Computed values

## BaCaCu₂Si₂ (P3̄m1, no. 164)
DFT-PBEsol results
remark: without LO-TO splitting
highest phonon wavenumber at q = 0 (without LO–TO splitting): 307 cm^-1

## Lu₂Si₂O₇ (C2/m, no. 12), under 8 GPa pressure
DFT-PBEsol results
remark: without LO-TO splitting
highest phonon wavenumber at q = 0 (without LO–TO splitting): 1111 cm^-1

## GaAl₄As₄P (I4̄m2, no. 119)
PET-OMat-S (machine-learned potential) results
remark: without LO-TO splitting
highest phonon wavenumber at q = 0 (without LO–TO splitting): 422 cm^-1

## GaVO₄ (I4₁/a, no. 88)
r²SCAN+D3(BJ) results
remark: doubtful: it relaxed to a cell whose proportions differ from the given one's by over 8%; without LO-TO splitting
highest phonon wavenumber at q = 0 (without LO–TO splitting): 864 cm^-1

## LiCuSc2Te4 (I-42m)
DFT-r2SCAN results
remark: without LO-TO splitting
highest phonon wavenumber at q = 0 (without LO–TO splitting): 289 cm^-1

## TaNbCuAl₃ (R3m, no. 160)
PET-MAD-S 1.6 (machine-learned potential) results
remark: without LO-TO splitting
highest phonon wavenumber at q = 0 (without LO–TO splitting): 543 cm^-1

## Bi₃AsTe₆ (R3m, no. 160)
r²SCAN+D3(BJ) results
remark: without LO-TO splitting
highest phonon wavenumber at q = 0 (without LO–TO splitting): 176 cm^-1

## NaRuF₆ (R3̄, no. 148), -0.5% (0001) biaxial strain
DFT-r2SCAN results
remark: without LO-TO splitting
highest phonon wavenumber at q = 0 (without LO–TO splitting): 660 cm^-1

## Zn₂Sn₂As₃Sb (C2, no. 5), -1.6% (001) biaxial strain
DFT-r2SCAN results
remark: without LO-TO splitting
highest phonon wavenumber at q = 0 (without LO–TO splitting): 236 cm^-1

## InSiTe₃ (P3̄1m, no. 162)
HSE06+D3 results
remark: without LO-TO splitting
highest phonon wavenumber at q = 0 (without LO–TO splitting): 500 cm^-1

## ZnSbAs (P3m1, no. 156)
DFT-PBEsol results
remark: without LO-TO splitting
highest phonon wavenumber at q = 0 (without LO–TO splitting): 153 cm^-1

## In₂Bi₂Se₅ (P3̄m1, no. 164), (0001) plane strained biaxially by -4.5%, remaining dimensions unchanged
SevenNet-0+D3(BJ) (machine-learned potential) results
remark: without LO-TO splitting
highest phonon wavenumber at q = 0 (without LO–TO splitting): 190 cm^-1

## TiNiCuAl (F4̄3m, no. 216), +0.5% (001) biaxial strain
MACE-MPA-0 (machine-learned potential) results
remark: without LO-TO splitting
highest phonon wavenumber at q = 0 (without LO–TO splitting): 285 cm^-1

## AcKSe₂ (R3̄m, no. 166), -2% (0001) biaxial strain
DFT-r2SCAN results
remark: without LO-TO splitting
highest phonon wavenumber at q = 0 (without LO–TO splitting): 154 cm^-1

## Hg2Zn4S3Se3 (P3m1), +2% uniaxial strain along [0001], other dimensions held
PET-OMAD-S (machine-learned potential) results
remark: without LO-TO splitting
highest phonon wavenumber at q = 0 (without LO–TO splitting): 314 cm^-1

## PSeCl (P2₁/m, no. 11)
rVV10 results
remark: without LO-TO splitting
highest phonon wavenumber at q = 0 (without LO–TO splitting): 357 cm^-1

## NaLiHfF₆ (P312, no. 149)
DFT-r2SCAN results
remark: without LO-TO splitting
highest phonon wavenumber at q = 0 (without LO–TO splitting): 588 cm^-1

## MgHfN₂ (I4₁/amd, no. 141)
DFT-PBEsol results
remark: without LO-TO splitting
highest phonon wavenumber at q = 0 (without LO–TO splitting): 559 cm^-1

## FeCo₂Pb (Fm3̄m, no. 225), fixed FeCo₂Ge cell
DFT-r2SCAN results
remark: without LO-TO splitting
highest phonon wavenumber at q = 0 (without LO–TO splitting): 291 cm^-1

## Pb₃Hg₂SeTe₄ (R3̄m, no. 166)
DFT-PBEsol results
remark: without LO-TO splitting
highest phonon wavenumber at q = 0 (without LO–TO splitting): 126 cm^-1

## POFCl₂ (P2₁/c, no. 14), under 6 GPa pressure
HSE06+D3(BJ) results
remark: without LO-TO splitting
highest phonon wavenumber at q = 0 (without LO–TO splitting): 1360 cm^-1

## Ti₃TeO₅ (P31m, no. 157)
r²SCAN+D3(BJ)-ATM results
remark: without LO-TO splitting
highest phonon wavenumber at q = 0 (without LO–TO splitting): 641 cm^-1

## HfTiMnAu (P4mm, no. 99), fixed HfTiMnNi cell
DFT-r2SCAN results
remark: without LO-TO splitting
highest phonon wavenumber at q = 0 (without LO–TO splitting): 355 cm^-1

## Heusler TiPd₂Sn (Fm3̄m, no. 225)
PET-OMat-S (machine-learned potential) results
remark: without LO-TO splitting
highest phonon wavenumber at q = 0 (without LO–TO splitting): 172 cm^-1